Within harmonic transition-state theory on RPBE//rev-vdW-DF2, AlCl* + H* → Al* + HCl* on the Ru(0001) surface (remark: no saddle was found on the path) is found to have a 200 °C forward rate constant per site at unit coverages, log10(k/s⁻¹) of -11.7, a 300 °C forward rate constant per site at unit coverages, log10(k/s⁻¹) of -7.1, a 400 °C forward rate constant per site at unit coverages, log10(k/s⁻¹) of -3.9 and a log10 kb (s⁻¹ per site, unit coverages) at 300 °C of 13.1. the decomposition of surface-bound OBO to surface-bound BO and oxygen adatom on Mo(110) was studied in harmonic transition-state theory on rev-vdW-DF2 (remark: this method missed its lab check on barriers), where its log10 of the forward rate constant in s⁻¹ at 200 °C equals 7.1, its log10 of the forward rate constant in s⁻¹ at 300 °C equals 8.1, its log10 of the forward rate constant in s⁻¹ at 400 °C equals 8.8 and its log10 kb (s⁻¹ per site, unit coverages) at 300 °C equals 3.1.